Compound  Space group  System  expt.  Functional  Remark  Result
monoclinic Ba3SrRu4O12  #6  sodium-on-barium substitution (site 2 of 3), 1 in 6  -  PBEsol  doubtful  net spin magnetic moment per cell 13.11 μB
monoclinic CsAuTe2Se  #15  neutral cesium-site vacancy, 40-atom cell, from the pure elements  -  LDA  doubtful: it includes the strain energy of another functional's geometry  formation energy E_f 3.24 eV
orthorhombic Pb4SnSe2Te3  #44  (010) face, 9.5 Å film  -  r²SCAN  -  electron affinity (EA) 3.66 eV
tetragonal Mn2Ru2Rh2SiGe  #115  -  -  PBEsol  -  calculated density 9.906 g/cm³; nearest-neighbor distance averaged over all atoms 2.552 angstrom; mean interatomic distance between germanium and its 8 nearest neighbouring atoms 2.582 angstrom; mean interatomic distance between silicon and its 8 nearest neighbouring atoms 2.544 angstrom
orthorhombic MgCd2Zn3Te6  #25  arsenic-on-tellurium substitution (site 3 of 6), 1 in 12  -  PBEsol  -  calculated maximum bandgap in the neighbourhood of the Fermi energy 0.992 eV; calculated energy of the lowest unoccupied state relative to the highest occupied state 0.000 eV
trigonal Sn3Ge3Se5Te  #156  neutral tin-site vacancy (site 1 of 3), 36-atom cell  -  AM05  -  calculated energy of the lowest unoccupied state relative to the highest occupied state 0.000 eV
tetragonal Ti3Ni4Bi4  #121  -  -  HSE06  -  calculated bandgap energy 0.69 eV
monoclinic Pt3Se4Te2  #8  nanosheet, 2 layers  -  r²SCAN+D3(BJ)-ATM  doubtful  electron affinity (EA) 4.14 eV
monoclinic Sr2SiO4  -  indium-on-silicon substitution, 1 in 4  -  DSH  -  calculated energy of the lowest unoccupied state relative to the highest occupied state 4.694 eV; net spin magnetic moment per cell 1 μB; highest spin moment of any atom 0.592 μB
CsAuTe  -  (001)-oriented film, about 14 Å thick  -  r²SCAN  -  valence band maximum below the vacuum level 3.57 eV
orthorhombic RhCu5  #65  neutral rhodium-site vacancy, 36-atom cell  -  HSE06  -  density of states N(E) averaged over approximately E_F ± 0.4 eV 0.281 states/eV per atom
trigonal Hf2VN3  #164  titanium-on-vanadium substitution, 1 in 4  -  HSE12s  doubtful  density of states N(E) averaged over approximately E_F ± 0.4 eV 0.276 states/eV per atom
orthorhombic GaAl4P2As3  #44  neutral phosphorus-site vacancy (next to 4 Al), 30-atom cell, from the pure elements  -  HSE06  doubtful: it includes the strain energy of another functional's geometry  formation energy E_f 4.69 eV
monoclinic Sr2FeNbO6  #14  (010) face, 11.1 Å film  -  PBEsol+DMFT  not the ground state  maximum PM-phase persistent d-shell moment 4.680 μB; largest instantaneous d-shell magnetic moment 4.710 μB
delafossite YCuO2  #166  hydrogen-on-oxygen substitution, 1 in 14  -  r²SCAN  -  unit-cell edge length a 3.570 angstrom; unit cell dimension c 16.62 angstrom; mean distance between the dopant and the closest atom 1.503 angstrom; atomic volume change ΔΩ/Ω_0 -0.165 %
tetragonal TiCu4ZnAl2  #123  neutral copper-site vacancy, 32-atom cell, from the pure elements  -  vdW-DF2  doubtful: it includes the strain energy of another functional's geometry  formation energy E_f 0.12 eV
half-Heusler CePtBi  -  -  -  r²SCAN  -  density of states N(E) averaged over approximately E_F ± 0.2 eV 0.297 states/eV per atom; mean Fermi speed 0.818 10⁵ m/s; electron spin polarization in an energy window around E_F 96.91 %; highest spin moment of any atom 0.936 μB
cubic Cs2MnCl6  #225  neutral chlorine-site vacancy, 36-atom cell  -  r²SCAN  -  average nearest-neighbor outward relaxation at the defect site 0.185 angstrom; maximum host-atom displacement Δr_max 0.278 angstrom
tetragonal Fe2MnGeN  #140  -  -  WC  not the ground state  calculated bandgap energy 0.00 eV
orthorhombic BaLa3TeS3  #74  -  -  PBEsol  -  atomic volume 28.2 A^3/atom
monoclinic Ba2CoB2O6  #12  -  -  r²SCAN  not the ground state  atomic volume 12.5 A^3/atom
Zr5GaSn3  P63/mcm  Ta substituting for Zr (8-fold site), 1 in 20  -  HSEsol  -  density of states N(E) averaged over approximately E_F ± 0.4 eV 0.462 states/eV per atom
cubic Au2Al  #225  (110) face, 8.5 Å film  -  r²SCAN  -  E_surf 0.92 J m⁻²
monoclinic PtCuTe4  #10  silver-on-copper substitution, 1 in 8  -  r²SCAN+rVV10  -  density of states N(E) averaged over approximately E_F ± 0.4 eV 0.492 states/eV per atom
orthorhombic GaB2P3  #44  -  -  PBEsol  -  atomic volume 14.0 A^3/atom
VMnRuZn  F-43m  Hg substituting for Zn, 1 in 8  -  PBEsol  doubtful  density of states N(E) averaged over approximately E_F ± 0.4 eV 0.702 states/eV per atom; electron spin polarization in an energy window around E_F -63.22 %; net spin magnetic moment per cell 15.19 μB; highest spin moment of any atom 2.350 μB
tetragonal AgInGeO4  #82  -  -  SevenNet-l3i5 (machine-learned potential)  -  lowest zone-center optical phonon frequency (negative if imaginary) 45.35 cm-1
orthorhombic MnSeO4  #63  -  ordered moment = 4.76 μB (α, NiSO4 type, for Mn, 5 K, neutron diffraction)  PBEsol  -  highest spin moment of any atom 4.002 μB
Au4CuInSn6  R3  -  -  SOGGA11  -  density of states N(E) averaged over approximately E_F ± 0.4 eV 0.393 states/eV per atom
monoclinic Mg6Ag5Sn  #12  neutral magnesium-site vacancy (14-fold site), 24-atom cell, from the pure elements  -  r²SCAN  -  formation energy E_f 1.15 eV
hexagonal MnAu2Al  #194  neutral gold-site vacancy, 32-atom cell, from the pure elements  -  PET-OMat-S (machine-learned potential)  -  formation energy E_f 0.79 eV
cubic CuCoCr4S8  #216  -  -  HSE06  -  density of states N(E) averaged over approximately E_F ± 0.4 eV 0.197 states/eV per atom; electron spin polarization in an energy window around E_F 83.14 %; highest spin moment of any atom 2.988 μB